Task: estimate the HSE06 ΔSCF on r²SCAN+rVV10 geometries result for a Cl atom (in ClH2Si; bonded to Si, and to Ti of the surface) of reacted SiH2Cl2 (split into ClH2Si (on O and Ti) and Cl (on Ti)) on bare anatase TiO2(101) (coverage 0.86 per nm²) (remark: its lab check passed, but had no case like this; other products may be lower).
Answer: Cl 2p3/2 BE (vs. E_vac of the adsorbate-free surface, one-point calibration to experiment) 205.05 eV

Task: estimate the B3LYP-D4/C-PCM result for the fourth transition state in the aqueous cleavage of the Si-O bond of Si(OH)3-OSi(CH3)3 (a cluster model of a silylated oxide or low-k film) by H3PO4 (3 further explicit waters, etchant at 1 mol/L, associative path; at this point: H transfer).
Answer: Si(central)–O(leaving) bond length 1.883 Å and modulus of the imaginary frequency ωi 358 cm-1

Task: estimate the r²SCAN with a full core hole result for an O atom (neighbours Zn at 1.94 Å (which has 4 O), Zn at 1.97 Å (4 O), In at 2.08 Å (5 O), Zn at 2.47 Å (5 O); 3.86 Å from the defect) at an O vacancy (charge +2; the missing O was bonded to 1 In and 3 Zn; nearest metals Zn at 1.9 Å, Zn at 2.1 Å, In at 2.5 Å, Zn at 2.6 Å and Zn at 3.1 Å) in amorphous indium gallium zinc oxide with an atomic ratio of In:Ga:Zn = 2:1:3 (broadened by 1 eV, energy scale aligned to the experimental peak of ZnO) (remark: such values missed their lab check; a learned potential made the glass).
Answer: leading-edge position of the O K-edge XAS at σ_abs = 0.25 Mb 531.28 eV, centre of gravity of the oxygen K-edge X-ray absorption spectrum over 528–548 eV 538.23 eV, energy of the 1st of 3 peaks in the oxygen K-edge X-ray absorption spectrum 533.9 eV, hν at the 2nd of 3 O K-edge absorption maxima 536.7 eV and energy of the 3rd of 3 peaks in the O K-edge XAS spectrum 539.4 eV

Task: estimate the LAK on r²SCAN geometries result for an H atom (neighbours Ga at 1.59 Å (which has 3 O), Zn at 1.78 Å (3 O); nearest O at 2.15 and 2.53 Å) at an O vacancy with one H 3.4 Å away (charge 0; as H on metal; the missing O was bonded to 1 In, 2 Ga and 1 Zn; the metals nearest to the vacant site are In at 1.8 Å, Zn at 2.0 Å, Ga at 2.5 Å, Ga at 3.2 Å and Ga at 3.3 Å) in amorphous In-Ga-Zn oxide (In:Ga:Zn = 1:2:1) (remark: a learned potential made the glass; this form is never the stable one in HSE06).
Answer: s-channel spin population in the atom's projector augmented-wave sphere -0.001 electrons

Task: estimate the DD-PBE0 on HSE06 geometries result for Ti on Hf's site next to Zr on Hf's site in HfO2 in Pca21 (charge +1, spin 1/2, about C1 symmetry, nucleus: Zr with 7 O at 2.01 to 2.51 Å, part of the defect, 4.68 Å from the atom with the most spin) (remark: hardly checked against measurements for such a metal; a lower, rearranged state exists; the isotropic part is numerically unsure by about 3 MHz; the electron may be partly the host's own; the isotropic part lacks core polarization).
Answer: isotropic component of the ⁹¹Zr hyperfine tensor -0.06 MHz

Task: estimate the ωB97X-D3(BJ) result for the reactant complex of the gas-phase protolysis Ru(OH)2Cl2 + H2O → Ru(OH)3Cl + HCl (singlet).
Answer: H–Cl distance (bond formed in the reaction) 2.70 Å and Mayer bond order (MBO) of the H–Cl bond created during the reaction 0.03

Task: estimate the DFT (r2SCAN) result for (111) cleavage through a layer of substitutional Ni on Co sites in cobalt disilicide (CoSi₂) in Fm3̄m (fluorite-type structure, 2.05 Ni per nm² (1 per 4 primitive surface cells), charge-neutral cell, cleaved between atomic planes 1.53 Å apart, Si-terminated on both sides).
Answer: unrelaxed E_sep (opening δ = 0.25 Å) 0.410 J/m², unrelaxed E_sep (opening δ = 0.45 Å) 0.997 J/m², unrelaxed E_sep (opening δ = 0.65 Å) 1.575 J/m², unrelaxed E_sep (opening δ = 0.9 Å) 2.188 J/m², unrelaxed E_sep (opening δ = 1.4 Å) 2.933 J/m² and unrelaxed E_sep (opening δ = 2.2 Å) 3.244 J/m²

Q: What does PBEsol ΔSCF on r²SCAN geometries give for the complex formed by beryllium substituting for gallium and hydrogen at an interstitial site in gallium monoarsenide (GaAs) (charge 0, atom: Be with 3 As at 2.22 to 2.23 Å, part of the defect) (remark: such values missed their lab check, which had only other elements; one k-point can split like atoms by about 0.3 eV; less sure, as charge may have moved towards the hole)?
A: The Be 1s core-level shift with respect to Be_Ga in the -1 charge state is 0.60 eV.

Q: What does ωB97M-V/SMD//B3LYP-D4 give for the wet-etch step in which aqueous H₃PO₄ breaks the In-O bond of In(OH)₂(H₂O)-OZn(OH)(H₂O)₂ (cluster model of an IGZO- or ITO-type oxide of In, Ga, Zn or Sn) (extra explicit waters: 3, etchant: 1 M, path: new group binds to the metal first) (remark: this method missed its lab check; the change with temperature is unreliable; the metal has fewer neighbors than in many solids, so may react far more easily than its film; the metal may hold too few waters; ωB97M-V's barriers on metals are below measured ones; forms with a further bridge, which can be much lower, were left out)?
A: The overall free-energy barrier ΔG‡ (80 °C, largest climb from the reactants or any earlier minimum, even an off-pathway one) is 37.8 kJ/mol, the log10(k_Eyring/s⁻¹) per bond at 80 °C with 1 mol/L etchant is 7.3, the overall free-energy barrier ΔG‡ (160 °C, largest climb from the reactants or any earlier minimum, even an off-pathway one) is 40.9 kJ/mol and the log10(k_Eyring/s⁻¹) per bond at 160 °C with 1 mol/L etchant is 8.0.

Q: What does PW6B95-D3(BJ)//ωB97X-D3(BJ) give for the gas-phase ligand exchange Ti(N(CH3)2)3Cp + AlCl3 → Ti(N(CH3)2)2CpCl + Al(N(CH3)2)Cl2 (remark: not checked against measurements)?
A: The H(products) − H(reactants) at 298 K is -57.5 kJ/mol.

Task: estimate the DFT (r2SCAN) result for an O atom (bonded to 2 In and 1 Ga; 3.22 Å from the defect) at an O vacancy holding one H (charge +1; as H on metal; the missing O was bonded to 1 In and 2 Zn; nearest metals Zn at 1.9 Å, Zn at 2.0 Å, In at 2.1 Å, In at 3.3 Å and Ga at 3.4 Å) in amorphous indium gallium zinc oxide with an atomic ratio of In:Ga:Zn = 3:1:2 (remark: such values missed their lab check; a learned potential made the glass).
Answer: ¹⁷O quadrupole coupling C_Q (eQV_zz/h) 4.81 MHz and EFG asymmetry parameter η 0.17

Task: estimate the LAK on r²SCAN geometries result for an O atom (bonded to 3 In and 1 Ga; 3.12 Å from the defect) at interstitial H (charge -1; as H on metal; nearest metals In at 1.8 Å, In at 1.9 Å, In at 2.9 Å, In at 3.0 Å and Ga at 3.7 Å) in amorphous In-Ga oxide (In:Ga = 2:1) (remark: such values missed their lab check; a learned potential made the glass; usually not the lowest form at this charge).
Answer: ¹⁷O quadrupole coupling C_Q (eQV_zz/h) -2.56 MHz